Computed values

| Formula | Space group | Method | Result |
|---|---|---|---|
| Ca<sub>2</sub>Pd<sub>4</sub>Ga<sub>3</sub>Sn | No. 115 | r2SCAN | electrons per atom (filled shells, Sn 5s) 1.4; band centre from the Fermi level (filled shells, Sn 5s) -7.73 eV; electrons per atom (filled shells, Sn 5p) 2.9; band centre from the Fermi level (filled shells, Sn 5p) -3.20 eV |
| Cu2GeTeS2 | Imm2 | r2SCAN | bulk modulus 71 GPa |